Computed values

monoclinic Ca₂CPNIBr (Pm, monoclinic) by DFT-PBEsol => calculated min. direct gap 2.637 eV
rhombohedral CdCN₂ (R3̄m, rhombohedral), +1.2% shear strain between [11-20] and [0001] by HSE06+BSE => binding energy of the lowest Q = 0 exciton 0.448 eV, RI at 589 nm (incl. excitons) 2.167
orthorhombic Li₃La₃Pd₂PtSi₃ (Imm2, orthorhombic), on the lattice of Li3Sc3Pd2PtSi3 by AM05 (remark: doubtful) => harmonic average of the effective mass of holes over crystal directions 0.478 m_e
tetragonal UBiTe (P4/nmm, tetragonal), +1% biaxial strain in the (001) plane by PBEsol+SOC => electronic density of states near the Fermi level (within about 0.2 eV) 1.814 states/eV per atom, largest single-site spin moment (m_max) 2.093 μB, largest magnitude of the atomic orbital moment μ_L 3.262 μB
Hf2Cu2SnSiAs2 (P-4m2) by PET-OMat-S (machine-learned potential) => frequency of the lowest Γ-point optical mode (negative values denote imaginary frequencies) 56.61 cm-1
tetragonal Tl₄Se₅Te (I4/m, tetragonal) by SevenNet-l3i5 (machine-learned potential) => polycrystalline shear modulus in the Voigt-Reuss-Hill approximation 11.99 GPa, Hill-averaged Young's modulus 31.36 GPa, elastic modulus C11 48.42 GPa, elastic modulus C12 14.78 GPa, elastic modulus C13 14.36 GPa, elastic modulus C33 62.29 GPa
cubic Mn₂FeAs (F4̄3m, cubic), +1% biaxial strain in the (110) plane by BEEF-vdW (remark: doubtful) => electronic density of states near the Fermi level (within about 0.2 eV) 0.742 states/eV per atom, mean Fermi velocity ⟨v_F⟩ 1.689 10⁵ m/s, spin polarisation near the Fermi level 97.56 %, largest single-site spin moment (m_max) 2.679 μB
cubic Mo₃Rh (Pm3̄n, cubic) by PET-OMat-S (machine-learned potential) => speed of sound (longitudinal, polycrystalline) 5.762 km/s, S-wave velocity of the polycrystalline material 2.750 km/s, θ_D from elastic constants 370.3 K
tetragonal SrLa₂Se₂F₄ (I4/mmm, tetragonal), on the lattice of SrLa2S2F4 by SevenNet-0+D3(BJ) (machine-learned potential) => polycrystalline shear modulus in the Voigt-Reuss-Hill approximation 40.74 GPa, Hill-averaged Young's modulus 107.0 GPa, elastic modulus C11 148.3 GPa, elastic modulus C12 59.01 GPa, elastic modulus C13 77.09 GPa, elastic modulus C33 139.9 GPa
Ba2YNbO6 (Fm-3m) by DFT-r2SCAN => a 8.459 angstrom, volumetric mass density 6.063 g cm⁻³, average distance from each atom to its closest neighbor 2.219 angstrom, minimum first-shell coordination distance d_min of Y 2.234 angstrom, longest center-to-vertex distance in the Y coordination polyhedron 2.234 angstrom [lab value: a = 8.436 Å, density 6.11 g/cm³]
rhombohedral Y₅Ti₃N₈ (R3̄m, rhombohedral) by TM => electronic density of states near the Fermi level (within about 0.4 eV) 0.277 states/eV per atom
Pd5Pt (P-62m) by EAM (force field) => elastic modulus C44 40.28 GPa, Poisson's ratio (Voigt–Reuss–Hill average) 0.366, speed of sound (longitudinal, polycrystalline) 4.423 km/s, S-wave velocity of the polycrystalline material 2.031 km/s, θ_D from elastic constants 277.9 K
orthorhombic Sc₂AlSi₂ (Immm, orthorhombic) by DFT-PBEsol => frequency of the lowest Γ-point optical mode (negative values denote imaginary frequencies) 157.3 cm-1
tetragonal YAg₂Al₂ (I4/mmm, tetragonal) by DFT-HSE06 => heat of formation -0.32 eV per atom
trigonal Zr₂TiCN₂ (P3m1, trigonal) by DFT-PBEsol => volume 11.3 Å^3/atom
orthorhombic LaRuIrAsP (C222₁, orthorhombic) by r2SCAN+SOC => heat of formation -0.99 eV per atom
tetragonal Sc₃Ni₂Cd (P4/mmm, tetragonal) by PET-OMat-S (machine-learned potential) => heat of formation -0.44 eV per atom
orthorhombic La₂NiAs (Pnma, orthorhombic) by SevenNet-0 (machine-learned potential) => frequency of the lowest Γ-point optical mode (negative values denote imaginary frequencies) 43.53 cm-1
rhombohedral Cd₂Zn₃Ga₃ (R32, rhombohedral), +3% biaxial strain in the (0001) plane by DFT-PBEsol => volume 17.6 Å^3/atom
tetragonal Mn₄Co₂SiGe (P4̄m2, tetragonal) by PET-OMat-S (machine-learned potential) => heat of formation -0.30 eV per atom
trigonal Hf₂CoCu₃Al₂ (P3m1, trigonal) by GAM => heat of formation -0.15 eV per atom
tetragonal Li₄HfS₄ (I4̄2m, tetragonal) by WC => harmonic average of the effective mass of holes over crystal directions 1.469 m_e, polycrystalline shear modulus in the Voigt-Reuss-Hill approximation 12.24 GPa, Hill-averaged Young's modulus 31.52 GPa, elastic modulus C11 58.72 GPa, elastic modulus C12 13.01 GPa
tetragonal Cu₂Ge (P4/nmm, tetragonal) by r2SCAN+rVV10 (remark: doubtful: it includes the strain energy of another functional's geometry) => heat of formation 0.07 eV per atom
rhombohedral HgSc₄P₄Te (R3m, rhombohedral), on the lattice of HgIn4P4Te by DFT-HSE06 => calculated min. direct gap 1.623 eV
tetragonal W₅Mn₃ (P4/mmm, tetragonal) by PET-OMat-S (machine-learned potential) => heat of formation 0.14 eV per atom
ZnSiO3 (Pnma) by SevenNet-l3i5+D3(BJ) (machine-learned potential) => heat of formation -2.09 eV per atom [lab value: ZnSiO3 (phase not stated): formation enthalpy -1260 kJ/mol, or -2.612 eV/atom (298 K)]
orthorhombic Zr₂Ag₂Mg₃Sn (Fmmm, orthorhombic) by DFT (LDA) (remark: doubtful: it includes the strain energy of another functional's geometry) => heat of formation -0.18 eV per atom
trigonal Cs₂NiTeO₆ (P3̄m1, trigonal), at 16 GPa by SCAN => calculated bandgap 1.95 eV
W3MoSi2 (Fmm2), +2% uniaxial strain along [100] by MS2 => electronic density of states near the Fermi level (within about 0.2 eV) 0.623 states/eV per atom
tetragonal CrPt₅ (P4/mmm, tetragonal), +0.5% biaxial strain in the (001) plane by WC => electronic density of states near the Fermi level (within about 0.2 eV) 1.243 states/eV per atom, spin polarisation near the Fermi level 5.19 %, largest single-site spin moment (m_max) 0.445 μB
orthorhombic MgZn₅S₆ (C222, orthorhombic) by DFT-PBEsol => electron band mass 0.18 m_e
tetragonal YTaGe (P4/nmm, tetragonal) by DFT-PBEsol (remark: without LO-TO splitting) => maximum zone-center phonon frequency (no LO-TO splitting) 211 cm-1